Compound, Symmetry, Theory, Enthalpy of formation [eV atom⁻¹], experiment
KC8, Fddd, r²SCAN+rVV10, 0.0, "formation enthalpy -7.8 kcal/mol, or -0.0376 eV/atom (298 K)"
CuTaS3, P-1, r²SCAN, -0.9, -